Crystal; Space group; Case; Theory; Remark; Upper cutoff frequency for 50% of the cumulative phonon thermal conductivity [THz]; Phonon mean free path (MFP) at which cumulative κ reaches 50% of the total [nm]
rutile SnO₂; -; Sn-site Al (Al_Sn), 1 × 10²⁰ cm⁻³ neutral defects, each with 1 unpaired spin, at 300 K within the RTA; HSE06 (partly with r2SCAN force constants) + T-matrix and Boltzmann transport; "the same calculation in r2SCAN missed its lab check; leaves out scattering by the defect's spin or reorientation"; 2.6; 66
monoclinic ZrO₂; P2₁/c; Ni interstitial (Niᵢ), defects of charge +2 at 1×10²⁰ cm⁻³, 300 K, single-mode relaxation time approximation, no scattering by free electrons or holes; r2SCAN + T-matrix and Boltzmann transport; "this method missed its lab check on dopants that give free carriers; the defect's scattering is probably a little low; the host's anharmonic force constants fit less well than usual"; 2.7; 26
wurtzite InN; P6₃mc; In-site Ta (Ta_In), defects of charge +2 at 1×10²⁰ cm⁻³, 300 K, single-mode relaxation time approximation, no scattering by free electrons or holes; HSE06 (partly with r2SCAN force constants) + T-matrix and Boltzmann transport; "the same calculation in r2SCAN missed its lab check on dopants that give free carriers; the defect's scattering is probably a little low; from a small supercell, whose images affect the defect strongly"; 1.8; 350
wurtzite AlN; -; Co interstitial (Coᵢ), defects of charge -1 at 1×10²⁰ cm⁻³, 300 K, single-mode relaxation time approximation, no scattering by free electrons or holes; PBEsol (partly with r2SCAN force constants) + T-matrix and Boltzmann transport; "the same calculation in r2SCAN missed its lab check on dopants that give free carriers; the defect's scattering is probably a little low; from a small supercell, whose images affect the defect strongly"; 3.1; 330
ZB InAs; -; In-site Ni (Ni_In), neutral charge state, spin moment 3 μB, defect density 1×10²⁰ cm⁻³, within the RTA at 300 K; PBEsol (partly with r2SCAN force constants) + T-matrix and Boltzmann transport; "the same calculation in r2SCAN missed its lab check; leaves out scattering by the defect's spin or reorientation; the change in the bonds probably reaches beyond the atoms calculated; from a small supercell, whose images affect the defect strongly; the host's gap nearly or wholly closes in this functional; sensitive to a small gap between the defect's levels"; 0.92; 320
cubic C; Fd3̄m; substitutional La dopant (La_C), 1 × 10²⁰ cm⁻³ neutral defects, each with 1 unpaired spin, at 300 K within the RTA; PBEsol (partly with r2SCAN force constants) + T-matrix and Boltzmann transport; "the same calculation in r2SCAN missed its lab check; leaves out scattering by the defect's spin or reorientation; rough, as its electronic state depends on the k-points; the force constants are rough; sensitive to a small gap between the defect's levels"; 12; 120
bixbyite In₂O₃; -; In-site Fe (Fe_In), S₆-symmetric In site, charge +1, 4 unpaired electrons, free-carrier scattering excluded, 1×10²⁰ defects cm⁻³, 300 K, RTA; HSE06 (partly with r2SCAN force constants) + T-matrix and Boltzmann transport; "the same calculation in r2SCAN missed its lab check on dopants that give free carriers; the defect's scattering is probably a little low; leaves out scattering by the defect's spin or reorientation; the change in the bonds probably reaches beyond the atoms calculated"; 1.4; 120
α-Al₂O₃; -; Al-site Hf (Hf_Al), defects of charge -1 at 1×10²⁰ cm⁻³, 300 K, single-mode relaxation time approximation, no scattering by free electrons or holes; PBEsol (partly with r2SCAN force constants) + T-matrix and Boltzmann transport; "the same calculation in r2SCAN missed its lab check on dopants that give free carriers; the defect's scattering is probably a little low; may not be converged in the phonon mesh"; 5.1; 23